Calculated properties

| Compound | Space group | System | Functional | Result |
|---|---|---|---|---|
| AgI$_3$K$_2$ | P-3m1 | - | LDA | formation enthalpy -1.27 eV/atom |
| CdMgO$_4$Zn$_2$ | Pm | - | PBEsol | formation enthalpy -1.66 eV/atom |
| tetragonal O$_3$PbTi | P4mm | -1.6% uniaxial strain along [110] | HSEsol | theoretical direct gap E$_g$,dir 3.849 eV |
| MgCd2ZnS4 | P3m1 | +1.5% biaxial strain in the (0001) plane | PBEsol | strain energy 2.961 meV per atom; mean in-plane normal stress in the tension-positive convention 1.518 GPa |